Calculated properties

Task: estimate the LAK on r2SCAN geometries result for an O atom (of a hydroxyl; neighbours Ga at 1.91 Å (which has 4 O), Ga at 1.93 Å (4 O); H at 0.980 Å; 0.98 Å from the defect) at interstitial H (charge -1; as a hydroxyl; nearest metals Ga at 2.4 Å, Ga at 2.4 Å, Zn at 2.6 Å, Ga at 3.2 Å and Ga at 3.3 Å) in amorphous InGaZnO4 generated with a cooling rate of 3 K/ps (remark: such values missed their lab check; a learned potential made the glass; it may ionize in a larger cell; metals trap two of the electrons, and in HSE06 such forms are almost never as stable as charge +1).
Answer: ¹⁷O quadrupole coupling constant (C_Q) 7.04 MHz and EFG asymmetry parameter η 0.77

Task: estimate the r2SCAN on HSE06 geometries result for Pt on In's site in zinc-blende InP [F-43m] (charge +1, spin 1, about Cs symmetry, nucleus: P with 1 Pt at 2.32 Å and 3 In at 2.61 to 2.64 Å, 2.32 Å from the atom with the most spin) (remark: the ground state is unsure).
Answer: local spin population from Voronoi analysis 0.100 electrons

Q: What does DFT-r2SCAN give for Ga interstitial migration in hexagonal Ti5Si3 [P63/mcm]?
A: The magnetic moment of Ga at the transition state is 0 μ_B, the saddle-point relaxation volume is 17.7 Å3, the nearest gallium-titanium distance at the transition state is 2.31 Å and the nearest gallium-silicon distance at the transition state is 2.90 Å.

Task: estimate the r2SCAN + harmonic transition-state theory result for an added oxygen atom in amorphous W50Si20N30 (average over structural realizations, tunnelling omitted) (remark: not checked against measurements; an unconverged hop may be higher; for H in metallic glasses such barriers are mostly above the measured ones; a learned potential made the glass; may be off by several orders of magnitude).
Answer: diffusion coefficient at 25 °C as log₁₀(D/(m²/s)) -50.3, diffusion coefficient at 100 °C as log₁₀(D/(m²/s)) -41.5 and diffusion coefficient at 400 °C as log₁₀(D/(m²/s)) -25.9

Task: estimate the ωB97M-V/SMD//B3LYP-D4 with 12 explicit outer waters plus a DLPNO-CCSD(T) correction found without them result for the aqueous-phase redox equilibrium [GeF3(OH)2]⁻ + 2 e⁻ + 2 H⁺ ⇌ [GeF3]⁻ + 2 H2O (remark: the method's mean absolute error on like measurements is 0.08 V).
Answer: E°_red (vs. SHE) -0.09 V

Q: What does DFT-PBEsol give for the band of the antisymmetric N-C stretch of CH3 bonded to N (3 modes per cell) at the reacting site after the step Ge-O-H* + Hf(NMe2)4 → Ge-O-Hf(NMe2)3* + HNMe2 (earlier: GeCl4 binds at O-H and loses Cl as HCl, then H2O replaces the grafted group's Cl with OH, releasing HCl (three times)) on α-cristobalite SiO2(101) with 4.9 single silanols per nm² (1.6 nm² cell) (remark: not checked against measurements; the product may have lower forms; rough, from few k-points)?
A: The integrated IR absorption intensity per cell, summed over both in-plane polarisations is 130 km/mol.

Q: What does PBEsol on HSE06 geometries give for a Co-on-Y substitution (CoY) in cubic Y2O3 (charge +2, spin 3, on the Y site with 6 O at a mean 2.28 Å, about C1 symmetry, nucleus: O with 3 Y at 2.25 to 2.35 Å, 2.85 Å from the atom with the most spin) (remark: a lower, rearranged state exists)?
A: The ¹⁷O Fermi contact term is -3.53 MHz, the electron–nuclear dipolar coupling constant T for ¹⁷O (A∥ = A_iso + 2T) is -14.6 MHz, the ¹⁷O NQCC is -9.71 MHz and the local spin population from Voronoi analysis is 0.594 electrons.

Task: estimate the r2SCAN on HSE06 geometries result for a Hf-on-Al substitution (HfAl) in theta-Al2O3 (charge 0, spin 1/2, on the Al site with 6 O at a mean 1.93 Å, about Cs symmetry, nucleus: O with 3 Al at 1.78 to 1.84 Å, 3.15 Å from the atom with the most spin) (remark: in a test radical the isotropic part was over 25% off the all-electron value).
Answer: ¹⁷O Fermi contact term -104 MHz and electron–nuclear dipolar coupling constant T for ¹⁷O (A∥ = A_iso + 2T) -9.67 MHz

Task: estimate the DFT-r2SCAN result for a Zn atom (neighbours O at 1.90, 1.98 and 2.00 Å; nearest metal Zn at 2.80 Å; 1.89 Å from the defect) with the most spin in its sphere at an O vacancy with one H 2.7 Å away (charge 0; as H on metal; the missing O was bonded to 1 In and 3 Zn; the metals nearest to the vacant site are Zn at 1.9 Å, Zn at 2.0 Å, In at 2.2 Å, Zn at 2.2 Å and Zn at 3.1 Å) in amorphous InGaZnO_x (In/Ga/Zn molar ratio 5/1/6) (remark: not checked against measurements; a learned potential made the glass; it may ionize in a larger cell; the isotropic part lacks core polarization; this form is never the stable one in HSE06).
Answer: ⁶⁷Zn isotropic hyperfine parameter A_iso 249 MHz, principal ⁶⁷Zn hyperfine coupling constant of smallest magnitude 240 MHz, intermediate-magnitude principal value of the ⁶⁷Zn hyperfine tensor 242 MHz and largest-magnitude principal component of the zinc-67 hyperfine interaction 265 MHz

Task: estimate the LAK on r2SCAN geometries result for an O atom (bonded to 2 Ga and 1 Zn; 1.71 Å from the defect) at interstitial H (charge -1; as a hydroxyl; nearest metals Zn at 2.4 Å, Ga at 2.5 Å, Ga at 2.6 Å, Zn at 2.7 Å and Ga at 3.0 Å) in a-GaZnO (Ga:Zn = 1:1) (remark: such values missed their lab check; a learned potential made the glass; metals trap two of the electrons; includes a lasting rearrangement of the glass).
Answer: ¹⁷O quadrupole coupling constant (C_Q) 3.66 MHz

Task: estimate the DFT-r2SCAN result for a pair made of an In-on-Ga substitution and a H interstitial defect (In_Ga–H_i) in GaN (total magnetization (μB): 1 for q = 0, 0 for q = -1, metastable minimum for q = 0) (remark: one charge is never the lowest (negative U); the pair isn't bound at some charges).
Answer: mass-weighted atomic displacement between the relaxed 0 and -1 charge states 1.98 amu^½ Å and largest shift in atomic position between the relaxed 0 and -1 charge states 0.19 Å

Q: What does optB88-vdW//rev-vdW-DF2 give for the dissociation of adsorbed SiHCl3 into adsorbed SiHCl2 and adsorbed Cl on the Si-terminated (111) surface of CoSi2 precovered with 9.0 Cl per nm² (cell cross-section 1.12 nm^2) (remark: not checked against measurements; the surface itself rearranges; the layer rearranges into a higher form than its reference, and a lower one may exist; may include a further rebuilding of the surface)?
A: The reaction energy with each species adsorbed separately is 1.75 eV.

Task: estimate the DFT-HSE06 result for Si on C's site near the interface of Al2O3 on 4H-SiC(0001) (5.8 Å into the 4H-SiC from interface 2, the C face, (000-1), of 4H-SiC against Al2O3, at a site bonded to 4 Si) (remark: one site in one model).
Answer: net spin moment, q = 0 0.00 μ_B, distance from the Si atom to its nearest bonded neighbour, Si, charge state 0 2.153 Å and IAO atomic charge of Si for the defect in charge state 0 -0.26 e

Q: What does B3LYP-D4/C-PCM give for Si-Br bond cleavage in Si(SiH3)3-Br (cluster model of halogen-etched Si) by aqueous HF2⁻ (associative pathway, 3 additional explicit waters, etchant concentration 1 mol/L) (remark: this method missed its lab check; rough, as its top isn't a saddle)?
A: The Gibbs free energy rise ΔG (25 °C, between the two barrier-defining points of ωB97M-V) is 33.2 kJ mol⁻¹.

Task: estimate the r2SCAN+rVV10 result for the reaction Si-O + H2S → Si-SH + H-O of one molecule with one Si-O bond in p-OSG (SiCOH) with 2 CH3 per 3 Si (cell composition Si27C18O45H54) (attack on Si bonded to 3 O and 1 C, cleaving one typical 1.62 Å bond to O that bridges 2 Si at 141°) (remark: this method missed its lab check on reaction energies; the glass is a bond-switching model).
Answer: overall reaction energy from the free gas molecule and guest-free glass to the product (negative if downhill) 0.70 eV

Task: estimate the transition-state theory on rev-vdW-DF2//r2SCAN+rVV10 result for the etch step (*N)2(*NH)SiF + HF(g) + NH3(g) → (*N)(*NH)SiF2 + *NH + NH3(g) (HF breaking the Si-N back bond (to *N), with NH3 as the proton's relay) on β-Si3N4(0001) with a mixed termination of 6.0 OH nm⁻² and 6.0 NH nm⁻² (supercell cross-section 1.50 nm²) (remark: r2SCAN+rVV10 missed its lab check on barriers; a proton is already shared or passed in the adsorbed state; the products lie above the transition state; the surface is metastable, as it has a lower form).
Answer: log₁₀[k(25 °C)/s⁻¹] for reaction from the adsorbed complex -5.3